Formula, Space group, System, Functional, Result, experimental value
MoO6Te, Pc, -, r2SCAN, density 5.40 g/cm³; energy above competing phases 20 meV/atom; cohesive energy 4.60 eV/atom, -
Ag2Ru2O7, Fd-3m, -, r2SCAN, density 6.86 g/cm³; energy above competing phases -5 meV/atom; cohesive energy 4.21 eV/atom; states at Fermi level 0.30 per eV per atom, -
Ag2Au4Pt3, P-3m1, -, r²SCAN+rVV10, density 17.97 g/cm³; energy above competing phases 20 meV/atom; cohesive energy 4.47 eV/atom; states at Fermi level 0.36 per eV per atom, -
Ga4TaZr, C2/m, -, r2SCAN, density 9.11 g/cm³; energy above competing phases 52 meV/atom; cohesive energy 4.57 eV/atom; states at Fermi level 0.25 per eV per atom, -
B2 NiSi, Pm-3m, -, r2SCAN, density 6.57 g/cm³; cohesive energy 4.90 eV/atom; states at Fermi level 0.212 per eV per atom, "NiSi (B31 (MnP type), Pnma): density = 5.86 g/cm³"
Al16Cu16S15SiTe16, P1, no spin, B3LYP, density 4.31 g/cm³, -
3R-CS2Ta2, -, -, r2SCAN, density 8.91 g/cm³; cohesive energy 6.91 eV/atom; states at Fermi level 0.139 per eV per atom, -
BeFeIr3Mg, P3m1, -, r2SCAN, density 14.23 g/cm³; energy above competing phases 78 meV/atom; cohesive energy 5.58 eV/atom; states at Fermi level 0.34 per eV per atom, -
NaO6Si2Ti pyroxene, C2/c, -, r2SCAN, density 3.38 g/cm³; energy above competing phases -15 meV/atom; cohesive energy 6.17 eV/atom, -
B2Ca, P6/mmm, -, r²SCAN+rVV10, density 2.82 g/cm³; energy above competing phases 168 meV/atom; cohesive energy 5.16 eV/atom; states at Fermi level 0.29 per eV per atom, -
AlGeTa, Cmcm, -, r2SCAN, density 9.61 g/cm³; cohesive energy 5.34 eV/atom; states at Fermi level 0.248 per eV per atom, -
GeSi3TiV, C2, -, PBEsol, density 5.24 g/cm³; energy above competing phases 55 meV/atom; states at Fermi level 0.33 per eV per atom, -
Bi2MgTe4, C2/m, -, r²SCAN+rVV10, density 6.85 g/cm³; energy above competing phases 24 meV/atom; cohesive energy 2.88 eV/atom, -
UPt4Au, F-43m, -, r2SCAN, density 18.83 g/cm³; energy above competing phases -75 meV/atom; cohesive energy 5.95 eV/atom; states at Fermi level 0.52 per eV per atom, -
NiPb15S32, C2, -, HSE06, density 6.10 g/cm³, -
Au5Bi2Sb4, P-3m1, -, LDA, density 12.02 g/cm³; energy above competing phases 33 meV/atom; states at Fermi level 0.42 per eV per atom, -
F5NaOY2, I-4m2, -, r2SCAN, density 4.40 g/cm³; energy above competing phases 35 meV/atom; cohesive energy 5.88 eV/atom, -
Cs4Fe5Ge4Si3O24, P-1, -, r²SCAN+U, density 3.76 g/cm³; energy above competing phases 31 meV/atom, -
AuBGe38Ni34PdPt4Sn, Cm, -, r2SCAN, density 8.98 g/cm³; energy above competing phases 34 meV/atom; cohesive energy 4.57 eV/atom; states at Fermi level 0.29 per eV per atom, -
GeO33Sn7W8, P1, -, r²SCAN+U, density 7.40 g/cm³, -
Ca7CuO16Zn8, P21, -, r²SCANh, density 5.02 g/cm³; energy above competing phases 60 meV/atom, -
Cs2F3O3Tc, P63mc, -, r²SCAN+rVV10, density 4.67 g/cm³; energy above competing phases -75 meV/atom; cohesive energy 4.55 eV/atom, -
LiScSe2, R-3m, -, r2SCAN, density 4.22 g/cm³; energy above competing phases -65 meV/atom; cohesive energy 4.50 eV/atom, -
MgSc2Zr2N5, I4/mmm, -, PBEsol, density 5.40 g/cm³; energy above competing phases 8 meV/atom; states at Fermi level 0.13 per eV per atom, -
N6NaNb6S6Zr3, P-31m, -, r2SCAN, density 5.47 g/cm³; energy above competing phases 52 meV/atom; cohesive energy 6.20 eV/atom; states at Fermi level 0.29 per eV per atom, -
YbZrS3, R-3, -, r²SCAN+rVV10, density 5.21 g/cm³; energy above competing phases 49 meV/atom; cohesive energy 5.54 eV/atom, -
GaGeSe, R-3m, -, r²SCAN+rVV10, density 5.09 g/cm³; cohesive energy 3.71 eV/atom, -
Na2PPt3, P4332, -, r2SCAN, density 11.34 g/cm³; energy above competing phases -35 meV/atom; cohesive energy 4.39 eV/atom; states at Fermi level 0.23 per eV per atom, -
Fe7Si3O10(OH)8, P1, -, r²SCAN+U+rVV10, density 3.49 g/cm³; energy above competing phases -3 meV/atom, -
ordered NbSe0.25S1.75, P-3m1, -, r²SCAN+rVV10, density 4.69 g/cm³; energy above competing phases 6 meV/atom; cohesive energy 5.48 eV/atom; states at Fermi level 0.13 per eV per atom, -
Al9BaCsMg7N16Sr2, P1, -, r2SCAN, density 3.98 g/cm³; energy above competing phases 63 meV/atom; cohesive energy 4.72 eV/atom, -
Ba2P, R-3m, -, r²SCAN+rVV10, density 3.50 g/cm³; energy above competing phases 28 meV/atom; cohesive energy 3.70 eV/atom; states at Fermi level 0.27 per eV per atom, -